Computed values

When a surface Rh atom (bonded to 9 Rh, and to Cl of the adsorbate; level with the adsorbate-free surface's top heavy atom; one of 6 alike) beside reacted WOCl4 (split into Cl2OW (on Rh) and 2 × Cl (on Rh)) on clean Rh(111) (surface coverage 1.01 nm⁻²) is calculated with RPBE ΔSCF on r²SCAN+rVV10 geometries (remark: its lab check passed, but had no case like this; other products may be lower), the Rh 3d5/2 core-level binding energy relative to EF (calibrated against one experimental peak) is 306.91 eV and the Rh 3d5/2 CLS relative to the substrate component is -0.31 eV.